Compound  Space group  System  Theory  Remark  Result
Si–N bond scission by aqueous HF/H3PO4 in the SiN_x model cluster SiH(OH)2-NHSiH3  -  3 further explicit waters, etchant at 1 mol/L, its parts already together, associative path  ωB97M-V/SMD//B3LYP-D4  this method missed its lab check; ωB97M-V's Si-N barriers are far below those from measured etch rates  contribution of the gas-phase electronic energy to Δ‡G at T = 25 °C -83.4 kJ/mol; contribution of implicit solvation to the free energy of activation at 25 °C 49.3 kJ/mol; ZPE contribution to ΔG‡ at 25 °C 14.4 kJ/mol; ΔH_therm contribution to ΔG‡(25 °C) -4.2 kJ/mol; ΔG‡ − ΔH‡ at 25 °C (entropic term, −TΔS‡) 63.2 kJ/mol
interstitial hydrogen close to the interface of SiO2 with the (001) face of silicon (model 3)  -  1.3 Å into the amorphous SiO2 from interface 1, bonded to 1 Si at charge +1, bonded to 1 Si at charge -1  HISS  one site in one model; one charge is only metastable; its rebonding leaves an atom further out short of a bond; the same calculation in HSE06 missed its lab check  thermodynamic transition level ε(+1/-1) relative to the Si valence band maximum 1.57 eV
HCl-modified (7.2 nm⁻²) reconstructed a-Al2O3 surface with OH  -  recoil ejection of HCl from the surface, kick along the outward normal to the group HCl as a whole, which has no covalent bonds to the surface and whose Cl is outermost, 1.11 nm² cell at 0 K, one trajectory after a recoil of 0.3336 eV  r2SCAN molecular dynamics  may be off, as the trajectory didn't conserve energy well; a learned potential made the glass  maximum atomic displacement in the slab as the HCl clears the surface 1.07 Å
thermal Ru ALD on Ru(10-11) using (ethylbenzene)(1,3-butadiene)Ru(0) and HCOOH  -  doses: 10 Pa for 2 s then 100 Pa for 10 s, with 5 s purges, PhEt: ethylbenzene  a mean-field microkinetic model on rev-vdW-DF2 (worse than guessing on published processes)  this model missed its lab check; the precursor already loosens a ligand as it lands; the model has no sink for the precursor's carbon, so any that stays limits growth; no growth of Ru, with solid C favoured; that may be false, as this functional puts deposition too far uphill  net Ru growth per cycle at 100 °C 0.00 atoms/nm²; net Ru growth per cycle at 200 °C 0.0068 atoms/nm²; net Ru growth per cycle at 300 °C 0.00 atoms/nm²
diamond cubic Si  Fd-3m  S on Si's site next to interstitial F, charge 0, C1 but nearly Cs symmetry  r2SCAN  -  defect bond length d_F-Si from a single-k-point calculation in the 64-site supercell 1.628 Å; ⟨d(S–Si)⟩ (defect S, 3 neighbors, 64-site cell, 1 k-point) 2.309 Å; total spin moment m_spin 1 μ_B
gas-phase dissociative electron attachment e⁻ + Pt(MeCp)Me → Pt(MeCp)⁻ (rearranged) + CH3  -  -  CCSD(T)//ωB97X-D3(BJ)  not checked against measurements; a ground state's spin is unsure  minimum energy thermochemically required for the reaction at 0 K 1.28 eV
InGaZnO4 (amorphous, quench rate = 270 K/ps)  -  Zn atom (bonded to 5 O; 2.52 Å from the defect) at two interstitial H from a split H2 (charge 0; as one H on metal and a hydroxyl; the metals nearest to either H are Zn at 1.7 Å, In at 2.1 Å, Zn at 2.5 Å, Zn at 2.5 Å and In at 2.7 Å)  r2SCAN  not checked against measurements; a learned potential made the glass; with the core hole its sign may differ  initial-state Zn 1s binding energy relative to the average for zinc in the defect-free film -0.20 eV; initial-state zinc 1s core-electron binding energy minus that of the same atom without the defect 0.29 eV
Al_In-F complex near the a-HfO2/a-In2O3 interface  -  3.0 Å into the amorphous In2O3 from interface 1  r2SCAN  one site in one model; shallow levels aren't counted; includes a wider rearrangement of the stack  lowest-formation-energy charge state with the Fermi level at the valence band edge of amorphous In2O3 1 e; stable charge q with the Fermi energy at the amorphous In2O3 conduction-band edge -1 e